Computed values

According to r2SCAN+U, trigonal RhNiCdF6 (space group P-31c, no. 163) has a main component Vzz of the EFG tensor at Cd of 5.51 ×10²¹ V/m², an asymmetry parameter of the electric field gradient at Cd of 0.16, a main component Vzz of the EFG tensor at Ni of -1.52 ×10²¹ V/m², an asymmetry parameter of the electric field gradient at Ni of 0.05, an abs(CQ) for Ni of 5.96 MHz and a highest Ni NQR frequency of 2.98 MHz.
At the r²SCAN level, NaLaMgPoO6 (space group P21/m) shows a main component Vzz of the EFG tensor at Na of -0.76 ×10²¹ V/m², an asymmetry parameter of the electric field gradient at Na of 0.27, an abs(CQ) for Na of 1.90 MHz, a highest Na NQR frequency of 0.961 MHz, a main component Vzz of the EFG tensor at La of -12.9 ×10²¹ V/m² and an asymmetry parameter of the electric field gradient at La of 0.32.
At the r2SCAN+rVV10 level, monoclinic UCdBa2S6 (space group C2/m, no. 12) shows a main component Vzz of the EFG tensor at Ba of -5.21 ×10²¹ V/m², an asymmetry parameter of the electric field gradient at Ba of 0.72, an abs(CQ) for Ba of 29.7 MHz, a highest Ba NQR frequency of 16.1 MHz, a main component Vzz of the EFG tensor at Cd of 1.81 ×10²¹ V/m² and an asymmetry parameter of the electric field gradient at Cd of 0.44.
At the r2SCAN+U level, VO2(M) shows a main component Vzz of the EFG tensor at V of 4.36 ×10²¹ V/m², an asymmetry parameter of the electric field gradient at V of 0.32, an abs(CQ) for V of 5.48 MHz and a highest V NQR frequency of 1.16 MHz.
According to r2SCAN+U, triclinic FeKHBP2O9 (space group P-1, no. 2) has a main component Vzz of the EFG tensor at H of 4.22 ×10²¹ V/m², an asymmetry parameter of the electric field gradient at H of 0.11, an abs(CQ) for H of 0.292 MHz, a highest H NQR frequency of 0.227 MHz, a main component Vzz of the EFG tensor at B of 0.31 ×10²¹ V/m² and an asymmetry parameter of the electric field gradient at B of 0.49.
At the r²SCAN level, monoclinic Pd8Fe2Te (space group C2/m, no. 12) shows a main component Vzz of the EFG tensor at Fe of -1.60 ×10²¹ V/m², an asymmetry parameter of the electric field gradient at Fe of 0.32, a main component Vzz of the EFG tensor at Te of 7.18 ×10²¹ V/m² and an asymmetry parameter of the electric field gradient at Te of 0.42.
At the r2SCAN+rVV10 level, Ag2GaSnTe4 (space group Fmm2) shows a main component Vzz of the EFG tensor at Sn of -2.12 ×10²¹ V/m² and an asymmetry parameter of the electric field gradient at Sn of 0.35.
At the r2SCAN+rVV10 level, monoclinic In2Li2SiSe6 (space group Cc, no. 9) shows a main component Vzz of the EFG tensor at Si of -0.35 ×10²¹ V/m² and an asymmetry parameter of the electric field gradient at Si of 0.79.
At the r²SCAN level, RuBiAsO (space group P4/nmm) shows a main component Vzz of the EFG tensor at O of -1.56 ×10²¹ V/m², an asymmetry parameter of the electric field gradient at O of 0.00, an abs(CQ) for O of 0.963 MHz and a highest O NQR frequency of 0.289 MHz.
According to r2SCAN+rVV10, Y2C electride (space group R-3m, no. 166) has a main component Vzz of the EFG tensor at Y of -1.41 ×10²¹ V/m², an asymmetry parameter of the electric field gradient at Y of 0.00, a main component Vzz of the EFG tensor at C of 0.77 ×10²¹ V/m² and an asymmetry parameter of the electric field gradient at C of 0.00.
According to r2SCAN+rVV10, orthorhombic FeBa3S5 (space group Pnma, no. 62) has a main component Vzz of the EFG tensor at Fe of 3.59 ×10²¹ V/m² and an asymmetry parameter of the electric field gradient at Fe of 0.25.
At the r²SCAN level, Ba8Pd5Ag (space group I-4) shows a main component Vzz of the EFG tensor at Ag of -4.19 ×10²¹ V/m² and an asymmetry parameter of the electric field gradient at Ag of 0.00.
At the r²SCAN level, tetragonal NiFeV2 (space group P4/mmm, no. 123) shows a main component Vzz of the EFG tensor at V of -0.20 ×10²¹ V/m², an asymmetry parameter of the electric field gradient at V of 0.00, an abs(CQ) for V of 0.247 MHz, a highest V NQR frequency of 0.053 MHz, a main component Vzz of the EFG tensor at Fe of 0.41 ×10²¹ V/m² and an asymmetry parameter of the electric field gradient at Fe of 0.00.
According to r²SCAN, monoclinic GaIn2Sr2 (space group C2/m, no. 12) has a main component Vzz of the EFG tensor at Ga of 1.42 ×10²¹ V/m², an asymmetry parameter of the electric field gradient at Ga of 0.71, an abs(CQ) for Ga of 5.89 MHz and a highest Ga NQR frequency of 3.18 MHz.
At the r2SCAN+rVV10 level, cubic BiLa3O (space group Pm-3m, no. 221) shows a main component Vzz of the EFG tensor at La of -16.5 ×10²¹ V/m², an asymmetry parameter of the electric field gradient at La of 0.00, an abs(CQ) for La of 82.3 MHz, a highest La NQR frequency of 17.6 MHz, a main component Vzz of the EFG tensor at Bi of 0.00 ×10²¹ V/m² and a main component Vzz of the EFG tensor at O of 0.00 ×10²¹ V/m².
At the r²SCAN level, orthorhombic FeCaOSe (space group Cmc21, no. 36) shows a main component Vzz of the EFG tensor at Ca of -3.06 ×10²¹ V/m², an asymmetry parameter of the electric field gradient at Ca of 0.44, an abs(CQ) for Ca of 3.02 MHz, a highest Ca NQR frequency of 0.634 MHz, a main component Vzz of the EFG tensor at Fe of 5.65 ×10²¹ V/m² and an asymmetry parameter of the electric field gradient at Fe of 0.05.